When Li₃Hg₃Nb₂O₄ (P3̄m1, no. 164) is calculated with r2SCAN, the V/N is 13.1 Å³ per atom.
When Nb₂CoB₂ (P4/mbm, no. 127) is calculated with r2SCAN, the calculated Eg is 0.00 eV.
We ran HSE06 on LuI₂Br (C2, no. 5) and found that its calculated smallest valence-to-conduction band separation at the same k-point is 4.10 eV.
We ran r2SCAN on Mo₈P₅ (Pm, no. 6) and found that its vF (rms) is 2.92 10⁵ m/s.
When Pd₂BiSb (P6̄m2, no. 187) is calculated with PBEsol, the formation enthalpy is -0.38 eV per atom.
We ran r2SCAN on CaY2Al2 (Pmmn) and found that its formation enthalpy is -0.35 eV per atom.
When Pt₂In₃Al (Pn3̄m, no. 224) is calculated with r2SCAN, the formation enthalpy is -0.63 eV per atom.
When Cs2Zr3Se6 (Cm) is calculated with r2SCAN+rVV10, the V/N is 29.9 Å³ per atom.
When NbSe₂Br₂ (C2/m, no. 12) is calculated with an optimally tuned hybrid (PBE-based), the optimally tuned short-range exact-exchange fraction is 8.8 % and the quadratic spread of the Wannier function used to tune the functional is 3.41 Å².
When K₂AuAs (Cmcm, no. 63) is calculated with HSE06, the calculated smallest valence-to-conduction band separation at the same k-point is 1.57 eV.
When Ca₅Ti₂Sb₆ (Pbam, no. 55) is calculated with r2SCAN, the total magnetic moment per atom is 0.00 μB per atom.
We ran r2SCAN+rVV10 on YSiBr (P-3m1) and found that its V/N is 24.5 Å³ per atom.
When Ge₄Ir₂S₅ (Cmc2₁, no. 36) is calculated with HSE06, the calculated smallest valence-to-conduction band separation at the same k-point is 2.32 eV.
We ran r2SCAN+rVV10 on beta-antimony(III) bromide and found that its ¹²¹Sb Mössbauer quadrupole coupling is 8.99 mm/s.
We ran r2SCAN+rVV10 on CsBi₅S₈ (C2/m, no. 12) and found that its minimum optical vibrational frequency is 24 cm-1 and its wavenumber of the highest vibrational mode at the Brillouin zone center with TO–LO splitting is 295 cm-1.
We ran anisotropic Eliashberg theory in PBEsol on LaRhC₂ (Amm2, no. 38) and found that its superconducting transition temperature from anisotropic Eliashberg theory is 0.0 K.